Computed values

## SnAl<sub>2</sub>LaSi (Cmcm)
PET-OMat-S (machine-learned potential) results
remark: doubtful: the cell and its end members may not have kept one structure
mixing energy relative to LaAl<sub>2</sub>Si<sub>2</sub> and LaAl<sub>2</sub>Sn<sub>2</sub> in the I4/mmm structure: 29.64 meV per atom